Simulation summary

CrIr (P4/mmm) by PBEsol+DMFT -> calculated band gap 0.00 eV
PoSe2 (R-3m), +3% uniaxial strain along [1-100] by DFT-LDA -> cell volume per atom 27.5 Å³ per atom
TaPt3Se8 (C2/m), -0.8% uniaxial strain parallel to [001] by r2SCAN+D3(BJ) -> cell volume per atom 22.1 Å³ per atom
WMo (Cmme) by GGA-PBEsol -> average DOS within approximately ±0.2 eV of the Fermi level 0.546 states/eV per atom, Fermi velocity averaged over the Fermi surface 7.132 10⁵ m/s
RbCuF6 (R-3m), same cell size and shape as RbAgF6 by MGGAC (remark: doubtful) -> conduction-band effective mass 4.89 mₑ
AgCu2Cl4 (P-42m), at 1 GPa by GFN1-xTB (tight binding) -> cell volume per atom 24.9 Å³ per atom
La2Ni3MnPb4 (P-4m2) by DFT-LDA (remark: not the ground state; doubtful) -> spin polarization P close to the Fermi level -3.01 %
BaCuSO (Pmmm), -1.5% uniaxial strain parallel to [001] by HSE03+SOC -> average DOS within approximately ±0.2 eV of the Fermi level 0.229 states/eV per atom, Fermi velocity averaged over the Fermi surface 6.589 10⁵ m/s, total energy per atom referenced to zero strain 0.725 meV/atom, uniaxial stress (tension positive) -0.700 GPa
Y3IrZn2 (P4/mmm) by DFT-LDA (remark: doubtful: it includes the strain energy of another functional's geometry) -> formation energy per atom -0.49 eV atom⁻¹
SrCaIrPtSn4 (Amm2), +1% biaxial strain in the (001) plane, other dimensions held by HISS -> average DOS within approximately ±0.2 eV of the Fermi level 0.293 states/eV per atom, total energy per atom referenced to zero strain 3.289 meV/atom, average in-plane stress (tensile positive) 2.127 GPa
WTe2 (P-6m2) by rev-vdW-DF2 -> calculated band gap 0.91 eV [lab value: WTe2 (1T'): band gap = 0.06 eV (monolayer, film, epitaxial, approximate, spin-orbit gap, STS and ARPES)]
BaAg4Sb2 (R-3m) by GGA-PBEsol -> formation energy per atom -0.34 eV atom⁻¹
Mg2Au2Ga (Immm), (010)-plane biaxial strain: +3% by PET-MAD-S 1.6 (machine-learned potential) -> total energy per atom referenced to zero strain 10.88 meV/atom, average in-plane stress (tensile positive) 3.086 GPa
DyZnSi (P-6m2) by MACE-MPA-0 (machine-learned potential) -> bulk elastic modulus 90 GPa
Ge2Bi2Te5 (P1), P1 ordering, 61% unlike pairs by DFT-LDA (remark: doubtful) -> harmonic average of the effective mass of holes over crystal directions 0.232 mₑ
TaCo6Cu (P4/mmm), +3% uniaxial strain along [001], other dimensions held by PBEsol+DMFT -> calculated band gap 0.00 eV